Calculations on RbCaCO3F (No. 187) with r2SCAN+D3(BJ) (remark: doubtful) yield a directionally averaged hole effective mass (harmonic mean) of 1.583 m_0. With r2SCAN, we obtain for Ti2Pt2Ni2InAl (No. 115) a lowest q = 0 optical phonon frequency ν_opt (minus sign if imaginary) of 62.53 cm-1.